Crystal  Symmetry  Theory  Root-mean-square displacement of In along one axis at 0 K [angstrom]  Root-mean-square displacement of W along one axis at 0 K [angstrom]  Root-mean-square displacement of O along one axis at 0 K [angstrom]
InWO4  Cmmm  r²SCAN+U  0.032  0.026  0.054